DFT results

DFT (PBEsol) gives CrRu₂(001) [C2/m] (film thickness 18.1 Å) a work function of 5.0 eV.
r2SCAN+SOC predicts that the (110) surface of BaSrSi [F-43m] (10.9 Å film) (remark: doubtful: it includes the strain energy of another functional's geometry) has a surface energy γ of 0.5 J/m².
HSE12s predicts that the (110) surface of MgScAu2 [Fm-3m] (7.0 Å film) has a density of electronic states g(E) within roughly 0.2 eV on either side of the Fermi level of 0.425 states/eV per atom.
DFT (r2SCAN) predicts that Zr₃Se [I-4] has a unit-cell parameter a of 11.10 Å, a c of 5.393 Å, a crystallographic density Dx of 7.047 g/cc, a mean nearest-neighbor separation of 2.767 Å and a closest atom–atom distance of 2.756 Å.
DFT (PBEsol) predicts that a neutral Fe monovacancy in V₂Fe₃Ge [P6₃/mmc] (36-atom host supercell, chemical potentials taken from the elemental phases) has an E_f of 1.4 eV.
MACE-MPA-0 (machine-learned potential) gives BaSr₂La₄O₉ [R3] a second-order elastic constant C44 of 11.87 GPa, a highest Γ-point phonon frequency of the simulation cell of 582.5 1/cm, an excess enthalpy over a mechanical mixture of R3 Ba₃La₄O₉ and R3 Sr₃La₄O₉ of -0.232 meV/atom, an isotropic Poisson ratio (VRH) of 0.381, a polycrystalline longitudinal sound velocity of 4.560 km s⁻¹ and a speed of sound (shear waves, polycrystal) of 2.002 km s⁻¹.
DFT (r2SCAN) gives the (11-20) surface of Pd5AgSn3 [P63/mcm] (7.9 Å film) a density of electronic states g(E) within roughly 0.2 eV on either side of the Fermi level of 0.449 states/eV per atom.
DFT (r2SCAN) gives CaPbSn₂Te₄ [Imma] a cell volume per atom of 33 Å³/atom.
DFT (r2SCAN) gives Ta₂VC₂(11-20) [R-3m] (film thickness 7.7 Å) a surface energy γ of 3.6 J/m².
DFT (r2SCAN) predicts that Mg₃Hf₂ [R-3m] has a density of electronic states g(E) within roughly 0.4 eV on either side of the Fermi level of 0.582 states/eV per atom.
r2SCAN+rVV10 predicts that HgPb₂Br₄(001) [C2/m] (film thickness 7.2 Å) has an EA of 4.8 eV.
WC gives the (110) surface of AgInSn [F-43m] (9.3 Å film) (remark: doubtful) a work function of 4.1 eV.